[optB86b-vdW on r2SCAN geometries] molybdenum phosphide (MoP) (P-6m2, #187), vacancy-assisted Zr migration, on the Mo sublattice, in a pair with one Mo vacancy (remark: not checked against measurements; a structure wasn't relaxed in its final electronic state): vacancy–solute binding energy, positive for attraction = 0.04 eV
[optB86b-vdW on r2SCAN geometries] RuTi (Pm-3m, #221), vacancy-assisted Re migration, on the Ti sublattice, in a pair with one Ti vacancy (remark: not checked against measurements; may not be converged with the cell's size): vacancy–solute binding energy, positive for attraction = 0.18 eV
[r2SCAN] RhAl (Pm-3m), Cr migration by the vacancy mechanism, on Rh's site, paired with a vacancy of Rh (remark: not checked against measurements): vacancy–solute binding energy, positive for attraction = 0.12 eV
[optB86b-vdW on r2SCAN geometries] purple plague (AuAl2) (Fm-3m, #225), vacancy-assisted Ge migration, on the Al sublattice, in a pair with one Al vacancy (remark: not checked against measurements): vacancy–solute binding energy, positive for attraction = 0.27 eV
[r2SCAN] titanium silicon carbide (Ti3SiC2) (P63/mmc, #194), vacancy-assisted La migration, on the Si sublattice, in a pair with one Si vacancy (remark: not checked against measurements): vacancy–solute binding energy, positive for attraction = -0.05 eV
[PBEsol on r2SCAN geometries] rhodium silicide (RhSi) (Pnma, #62), vacancy-assisted Na migration, Si-substitutional, in a pair with V_Si, axes chosen so that c > a > b (remark: not checked against measurements; the host rearranges differently round the pair and the lone vacancy): vacancy–solute binding energy, positive for attraction = 0.47 eV
[r2SCAN] cobalt disilicide (CoSi2) (Fm-3m, #225), vacancy-assisted Rh migration, on the Co sublattice, in a pair with one Co vacancy (remark: not checked against measurements): vacancy–solute binding energy, positive for attraction = -0.01 eV
[RPBE on r2SCAN geometries] zirconium diboride (ZrB2) (P6/mmm, #191), vacancy-assisted Nb migration, on the Zr sublattice, in a pair with one Zr vacancy (remark: not checked against measurements; may not be converged with the cell's size): vacancy–solute binding energy, positive for attraction = 0.33 eV
[PBEsol on r2SCAN geometries] Mo3Al (Pm-3n, #223), vacancy-assisted Mn migration, on the Mo sublattice, in a pair with one Mo vacancy (remark: not checked against measurements): vacancy–solute binding energy, positive for attraction = -0.03 eV
[r2SCAN] Ru2Al3 (I4/mmm), Pt migration by the vacancy mechanism, on Ru's site, paired with a vacancy of Ru (remark: not checked against measurements): vacancy–solute binding energy, positive for attraction = 0.20 eV
[r2SCAN] TiC (Fm-3m), La migration by the vacancy mechanism, on Ti's site, paired with a vacancy of Ti (remark: not checked against measurements): vacancy–solute binding energy, positive for attraction = 3.57 eV
[RPBE on r2SCAN geometries] molybdenum monocarbide (MoC) (P-6m2, #187), vacancy-assisted W migration, on the Mo sublattice, in a pair with one Mo vacancy (remark: not checked against measurements): vacancy–solute binding energy, positive for attraction = 0.00 eV
[optB86b-vdW on r2SCAN geometries] iridium oxide (IrO2) (P42/mnm, #136), vacancy-assisted Bi migration, on the Ir sublattice, in a pair with one Ir vacancy (remark: not checked against measurements): vacancy–solute binding energy, positive for attraction = 0.62 eV
[RPBE on r2SCAN geometries] tantalum hemicarbide (Ta2C) (P-3m1, #164), vacancy-assisted Sc migration, on the Ta sublattice, in a pair with one Ta vacancy (remark: not checked against measurements): vacancy–solute binding energy, positive for attraction = 0.50 eV
[RPBE on r2SCAN geometries] platinum dialuminide (PtAl2) (Fm-3m, #225), vacancy-assisted Co migration, on the Al sublattice, in a pair with one Al vacancy (remark: not checked against measurements): vacancy–solute binding energy, positive for attraction = 0.30 eV
[optB86b-vdW on r2SCAN geometries] Ni2Al3 (P-3m1), Zn migration by the vacancy mechanism, on Al's site, paired with a vacancy of Al (remark: not checked against measurements): vacancy–solute binding energy, positive for attraction = 0.00 eV